Simulation summary

Within r2SCAN, an In atom (bonded to 6 O; 3.88 Å from the defect) at an O vacancy (charge +2; the missing O was bonded to 2 Ga and 1 Zn; nearest metals Zn at 1.6 Å, Ga at 2.4 Å, Ga at 2.7 Å, Zn at 3.5 Å and Ga at 3.5 Å) in amorphous InGaZnO_x (In/Ga/Zn molar ratio 2/3/1) (remark: such values missed their lab check, which had only other elements; a learned potential made the glass) is found to have a ¹¹⁵In C_Q of -228 MHz and a η_Q of 0.24.
Within r2SCAN, Al migration by the interstitial mechanism in VN [P-6m2] (remark: not checked against measurements) is found to have a barrier to long-range 3D migration of 2.38 eV and a solution energy at the highest saddle point, relative to bulk Al of 10.87 eV.
the reaction RuO(hfac)* → RuO* + hfac* on Ru(0001) (hfac: hexafluoroacetylacetonate) was studied in rev-vdW-DF2, where its transition-state Ru–O bond length for the bond being broken equals 2.70 angstrom, its imaginary frequency of the transition state (magnitude, rigid slab) equals 68 1/cm, its q_ads(TS), net Bader charge equals -1.75 e and its ΔZPE‡ (forward) equals -0.01 eV.
Within r2SCAN, Ru on Hf's site in amorphous Hf41Si11N48 (mean over sites) (remark: not checked against measurements; a learned potential made the glass; the electronic state varies in some hops; some hops don't start from their lowest state; sites were chosen for an easy hop of the host's atom) is found to have a migration barrier into a neighboring Hf vacancy of 1.15 eV.
Within LC-ωPBE-D3(BJ)/SMD//B3LYP-D4, the aqueous-phase reaction of NH2O⁻ with Ge(GeH3)(OH)2-GeH3 (Ge cluster model) that breaks the Ge-Ge bond (3 additional explicit water molecules, 1 M etchant, associative mechanism) (remark: this method missed its lab check; no saddle was found, so a constrained structure stands in for it) is found to have a Gibbs energy of activation Δ‡G for TS1 measured from the isolated reactants (formation of the Ge-O bond, 25 °C) of 19.5 kJ/mol.
A Zr atom (in C11H24N3Zr; bonded to 3 N and 5 C, and to O of the surface) of reacted ZrCp(NMe2)3 (turned into C11H24N3Zr (with H from the slab, on Ga and O)) on amorphous InGaZnO4 with 6.9 OH per nm² (coverage 0.86 per nm²) was studied in r²SCAN+rVV10 (remark: one small patch, and a learned potential made the glass; the surface is metastable, as it has a lower form; other products may be lower), where its d_min(Zr–N) equals 2.09 angstrom, its distance from Zr to its farthest bonded N neighbor equals 2.33 angstrom, its d_min(Zr–C) equals 2.50 angstrom, its distance from Zr to its farthest bonded C neighbor equals 2.52 angstrom, its Zr–O bond length to the surface equals 2.12 angstrom and its perpendicular height above the outermost heavy atom of the adsorbate-free substrate equals 1.5 angstrom.
Within r²SCAN on HSE06 geometries, a Ti vacancy in anatase (TiO2) (charge -1, spin 1/2, about Cs symmetry, nucleus: O with 2 Ti at 1.79 to 1.82 Å, 2.62 Å from the atom with the most spin, mean of 2 alike) (remark: this charge is never the stable one; the state is in doubt; in a test radical the isotropic part was over 25% off the all-electron value) is found to have a ¹⁷O Fermi contact term of -6.61 MHz and an electron–nuclear dipolar coupling constant T for ¹⁷O (A∥ = A_iso + 2T) of -1.88 MHz.
The band of the Si-O stretch of O bonded to Hf and Si (mixed with the Hf-O stretch of O bonded to Hf and Si; one mode per cell) at the reacting site after the step Hf-O-H* + HfCl4 → Hf-O-HfCl3* + HCl (earlier: HfCl4 binds at O-H and loses Cl as HCl, then H2O replaces the grafted group's Cl with OH, releasing HCl (three times)) on (101) surface of α-cristobalite SiO2 with 4.9 Q³ silanols/nm² (slab model with a cell area of 1.6 nm²) was studied in rev-vdW-DF2 (remark: not checked against measurements; the product may have lower forms), where its absolute IR intensity A per cell (E-field perpendicular to the surface) equals 260 km/mol.